When Br1 I2 Ti1 in Ama2, no. 40 (+3% strain along [010], no Poisson relaxation) is calculated with rVV10 (remark: doubtful: the k-mesh, or the interpolation on it, may be too coarse), the magnetic moment per atom is 0.04 μ_B/atom.

When Ru6Co4CuNi in P3m1 is calculated with DFT-PBEsol, the magnetic moment per atom is 0.57 μ_B/atom.

When Fe6 Nb1 V1 in P-6m2, no. 187 is calculated with DFT (LDA), the magnetic moment per atom is 0.48 μ_B/atom.

When Fe4 Hf1 Pt1 in F-43m, no. 216 (all spins aligned parallel) is calculated with DFT (LDA), the magnetic moment per atom is 1.28 μ_B/atom.